DFT results

NaSbSe2 (space group Cc) was studied in r2SCAN, where its electronic contribution to the dielectric constant from r2SCAN equals 9.38. Within r2SCAN, lithium lead telluride (Li2Pb2Te3) (space group R-3m) is found to have an electronic contribution to the dielectric constant from r2SCAN of 11.53. Within r2SCAN, rubidium tungstate (Rb2WO4) (space group Fd-3m) is found to have an electronic contribution to the dielectric constant from r2SCAN of 2.65. Within r2SCAN, cubic boron phosphide is found to have an electronic contribution to the dielectric constant from r2SCAN of 8.74. As measured, BP (F-43m) has an electronic permittivity of 7.8 (300 K). potassium palladium hydride (K3PdH3) (space group P4/mmm) was studied in r2SCAN, where its electronic contribution to the dielectric constant from r2SCAN equals 4.22. N3NbO2Ti2 (space group Cmc21) was studied in r2SCAN, where its electronic contribution to the dielectric constant from r2SCAN equals 9.40. F3H4NSn (space group Cm) was studied in r2SCAN, where its electronic contribution to the dielectric constant from r2SCAN equals 2.46. sodium lithium silver chloride (Na2Li2AgCl5) (space group Immm) was studied in r2SCAN, where its electronic contribution to the dielectric constant from r2SCAN equals 2.97. beta-gallium oxyhydroxide was studied in r2SCAN, where its electronic contribution to the dielectric constant from r2SCAN equals 3.64. RbYZnS3 (space group Cmcm) was studied in r2SCAN, where its electronic contribution to the dielectric constant from r2SCAN equals 4.46. Within r2SCAN, beryllium tungsten nitride (Be3WN4) (space group I-42m) is found to have an electronic contribution to the dielectric constant from r2SCAN of 5.92. potassium tin tantalum oxide (KSn2Ta3O10) (space group P4/mmm) was studied in r2SCAN, where its electronic contribution to the dielectric constant from r2SCAN equals 4.85.